Simulation summary

gas-phase ligand exchange Ti(N(CH3)2)3Cp + Zn(C2H5)2 → Ti(N(CH3)2)2(C2H5)Cp + Zn(N(CH3)2)(C2H5)
functional: ωB97X-D3(BJ)
298 K reaction entropy at 1 bar: 5.0 J/(mol K)
vibrational zero-point term in Δ<sub>r</sub>H: -0.6 kJ mol⁻¹

amorphous Al2O3 on amorphous In3GaZn2O8, Ga atom (bonded to 4 O at 1.81 to 1.87 Å; 3.4 Å from the defect's centre; 0.2 Å into the amorphous In3GaZn2O8 from the interface) at an O vacancy with added NH (charge +3; spin moment 1 μB; 1.0 Å into the amorphous In3GaZn2O8 from the interface) in a stack
functional: PBEsol ΔSCF on HSE06 geometries
remark: atoms' shifts narrowly missed their lab check; one small model of the interface; the mean of any spin-split line; includes a wider rearrangement of the stack; atoms move off their sites
Ga 2p chemical shift relative to the same atom in the absence of the defect: 0.58 eV

gaseous Fe(CO)4(OH2), name: aquatetracarbonyliron
functional: binary-encounter-Bethe (BEB) theory on G0W0 levels//ωB97X-D3(BJ)
remark: not checked against measurements
σ<sub>ion</sub> (total, electron impact, 50 eV): 16.4 Å²
σ<sub>ion</sub> (total, electron impact, 70 eV): 18.4 Å²
σ<sub>ion</sub> (total, electron impact, 100 eV): 19.0 Å²
σ<sub>ion</sub> (total, electron impact, 200 eV): 16.7 Å²
σ<sub>ion</sub> (total, electron impact, 500 eV): 10.7 Å²
σ<sub>ion</sub> (total, electron impact, 1000 eV): 6.72 Å²

[Sn(C<sub>6</sub>H<sub>5</sub>N<sub>3</sub>)(H<sub>2</sub>O)<sub>3</sub>]2+ = [Sn(C<sub>6</sub>H<sub>5</sub>N<sub>3</sub>)(OH)(H<sub>2</sub>O)<sub>2</sub>]+ + H+ (aqueous), ligand, in any protonation state: benzotriazole
functional: ωB97M-V/C-PCM//B3LYP-D4 with no outer waters and a literature proton hydration energy
remark: the same calculation in ωB97M-V/SMD missed its lab check
−log K<sub>a</sub> at 25 °C: -4.4